DFT results

Compound; Space group; Theory; Result
La2Ru2Al; Cmce, orthorhombic; DFT-r2SCAN; "plasma energy 2.87 eV; rms Fermi velocity ⟨v_F²⟩^(1/2) 3.41 ×10⁵ m/s; ρ_0 × λ 22.7 ×10⁻¹⁶ Ω m²; minimum plasma energy ħω_p 2.72 eV; highest plasma frequency ω_p in any direction 3.00 eV; ρ_0λ along the best axis 20.2 ×10⁻¹⁶ Ω m²"
La4Sb2O; I4/mmm, tetragonal; r2SCAN+rVV10; "optical reflectivity R at 450 nm 29 %; optical reflectivity R at 550 nm 35 %; optical reflectivity R at 633 nm 35 %; optical reflectivity R at 650 nm 35 %"
C9H8N2O6; P-1, triclinic; r2SCAN+rVV10; "C44 12.7 GPa; C55 10.0 GPa; C66 15.8 GPa; C14 -2.8 GPa; C15 -5.8 GPa; C16 0.7 GPa"
Y2SnS4; C2/m, monoclinic; r2SCAN+rVV10; ΔH_f -1.79 eV/atom
Rb2NiMnS4; Fddd, orthorhombic; DFT-HSE06; calculated E_gap 0.00 eV
Mg5Zn4; P63/mcm, hexagonal; DFT-r2SCAN; "Im ε_inter at ħω = 0.5 eV 195; Im ε_inter at ħω = 0.75 eV 122; Im ε_inter at ħω = 1 eV 57; Im ε_inter at ħω = 1.25 eV 36; Im ε_inter at ħω = 1.5 eV 25; Im ε_inter at ħω = 2 eV 14"
C6H10CdCl4N2; P21/c, monoclinic; r2SCAN + spin-orbit coupling; SOC-corrected r2SCAN band gap 4.20 eV
Y2Ni3RhSi4; P-4m2, tetragonal; DFT-r2SCAN; "Y 4d orbital occupancy per atom 2.3; normalized first moment of the occupied Y 4d projected density of states about E_F -2.98 eV; Ni 3d orbital occupancy per atom 8.9; normalized first moment of the occupied Ni 3d projected density of states about E_F -2.57 eV; Rh 4d orbital occupancy per atom 8.4; normalized first moment of the occupied Rh 4d projected density of states about E_F -3.45 eV"